How well do first-principles methods describe hexagonal CsCdCl3?

Density. Calculations give 4.04 g/cm³ with r2SCAN+rVV10. Measurements give 3.96 g/cm³ (single crystal, measured density).